Simulation summary

C4H5ClN2O4 (P21/c), 1.5 GPa by LDA (remark: doubtful: the result may have an error that comes from the set-up or the analysis) -> me* 4.15 mₑ
ScBiIn2O6 (P-6m2), using the YBiIn2O6 cell parameters by GGA-PBEsol -> me* 0.48 mₑ
C14H12F12I2N2 (P-1), 6 GPa by LDA -> me* 1.05 mₑ
C4H8N10O8 (P-1), 6 GPa by HSEsol (remark: doubtful) -> me* 3.39 mₑ
Pb4Sb6S13 (P1), 1.5 GPa by SG4 -> me* 0.31 mₑ
BaPbSn2O6 (Amm2), ε_biax = +1% in the (001) plane by r²SCAN -> me* 0.30 mₑ
Ba2AgSbO6 (I4/m), uniaxially strained by -1.2% along [001] by HLE17 (remark: doubtful) -> me* 3.34 mₑ
CO2 (P42/mnm) by TPSS -> me* 0.78 mₑ
ScAl2N3 (Amm2) by r²SCAN -> me* 0.65 mₑ
MgCd2SSe2 (Cmc21) by r²SCAN -> me* 0.17 mₑ
ordered Mg0.125Cd0.75Zn0.125S (P-42m), 2 GPa by r²SCAN -> me* 0.18 mₑ
C6H2Cl2O4 (P21/c), at 6 GPa by HSE06+D3(BJ) -> me* 2.28 mₑ
α-WSnO4 by GGA-PBEsol -> me* 1.65 mₑ
InS (P63/mmc), 8 GPa by PBEsol+D3(BJ) (remark: doubtful) -> me* 0.14 mₑ [experiment: InS (orthorhombic, Pnnm) at ambient pressure: electron mass 0.4 m_e]
PS3F (Pc) by SOGGA11 -> me* 2.17 mₑ
Ti2RuNiBi2 (I-42d), ε_biax = +1.6% in the (001) plane by r²SCAN -> me* 0.95 mₑ
C4H8N2S2 (C2/c), 2 GPa by PBEsol+D3(BJ) -> me* 1.25 mₑ
Pb3O4 (P42/mbc), uniaxially strained by -3.6% along [110] by r²SCAN -> me* 0.38 mₑ
ordered ZnS0.25Se0.75 (Pmm2) by TASK -> me* 0.18 mₑ
Cs2Te3 (Cmc21), uniaxially strained by +1% along [100] by AM05 -> me* 0.46 mₑ
CsAlS2 (C2/c), -1.5% uniaxial strain along [010] by GGA-PBEsol -> me* 0.32 mₑ
C18H8N4O2 (C2/m), at 4 GPa by HSE06+D3(BJ) (remark: doubtful) -> me* 1.51 mₑ
Ba2ZnS3 (Pnma) by GGA-PBEsol -> me* 0.55 mₑ
ordered Sr0.5Ca0.5O2 (C2) by r²SCAN -> me* 1.18 mₑ
Al2Si2O7 (Fd-3m) by GGA-PBEsol -> me* 0.37 mₑ
InGeS3 (P-31m) by r2SCAN+rVV10 -> me* 0.20 mₑ
Cs2TlCl5 (I4mm) by r²SCAN -> me* 0.70 mₑ
Zn3STe2 (P3m1), uniaxially strained by -0.5% along [1-100] by GLLB-SC -> me* 0.15 mₑ
BiSb5Se6Te3 (P3m1) by optB88-vdW -> me* 0.12 mₑ
AlBN2 (P3m1) by rMS-RPBEl (remark: doubtful) -> me* 0.50 mₑ
GeH3Cl (Cmc21), ε_biax = -1% in the (001) plane by HLE17 -> me* 0.76 mₑ
InBiSe2 (R3m), [1-100] axis strained by +1.5%, remaining dimensions unchanged by HSE -> me* 0.27 mₑ